According to RPBE, C at the Σ7 (321)/[-111] symmetric tilt GB in bcc W (0.94 nm² per solute atom) (remark: the same calculation in r2SCAN missed its lab check) has a solute binding energy at the most stable site relative to an interstitial site in bulk W, negative if bound of -2.02 eV.